Simulation summary

hydroxylated monoclinic HfO2(001), with 7.6 bridging OH per nm², O atom (bonded to C, and to Hf of the surface) of intact adsorbed HCOOH, coverage 0.95 per nm²; HSE06 ΔSCF on r²SCAN+rVV10 geometries (remark: not checked against measurements; at best metastable, as a reacted form is lower); core-level O 1s binding-energy shift (relative to O bonded to C in gaseous HCOOH): -0.67 eV
(101) face of alpha-cristobalite SiO2 carrying 4.9 hydroxyls per square nanometre as single silanols, N atom (in C2CoNO3; bonded to O and Co) of the adsorbed product of the step Co(CO)3(NO) → Co(CO)2(NO)* + CO, coverage 0.61 × 10¹⁴ cm⁻²; r²SCAN+rVV10 (remark: the product may have lower forms); bond length N-O: 1.18 Å; bond length N-Co: 1.62 Å; height above the adsorbate-free surface's top heavy atom: 1.4 Å